## Ni2AsPO8 [Imm2]
TM results
magnetization M: 0.17 Bohr magnetons per atom

## dicesium uranium hexabromide (Cs₂UBr₆) [Fm3̄m]
MS-PBEl results
magnetization M: 0.22 Bohr magnetons per atom

## Li₂Sc₂Ti₃RuO₁₂ [P1]
HSE results
magnetization M: 0.10 Bohr magnetons per atom

## WRh2Co [Ama2], (100) surface, 8.5 Å film
optB88-vdW results
magnetization M: 0.22 Bohr magnetons per atom

## Nb₂MnSi₂ [P4/mbm], (100) slab, film thickness 12.6 Å
GGA-PBEsol results
remark: not the ground state
magnetization M: 0.39 Bohr magnetons per atom

## Tl₂MnSiSe₄ [I4̄2m], (100) slab, film thickness 11.9 Å
r2SCAN+rVV10 results
remark: not the ground state
magnetization M: 0.62 Bohr magnetons per atom

## Fe₆ZrGe₄ [R3̄m], (0001) slab, film thickness 19.7 Å
r2SCAN+rVV10 results
remark: not the ground state
magnetization M: 1.49 Bohr magnetons per atom

## MnRh₃Pt [P2₁/m], (010) slab, film thickness 5.7 Å
GGA-PBEsol results
remark: not the ground state
magnetization M: 0.58 Bohr magnetons per atom